r²SCAN predicts that Mg2PCl (P-6m2) has a lattice constant a of 4.483 Å, a length of lattice vector c of 5.167 Å, a calculated density of 2.124 g cm⁻³, a mean nearest-neighbour distance of 2.583 Å and a minimum nearest-neighbour distance of 2.583 Å.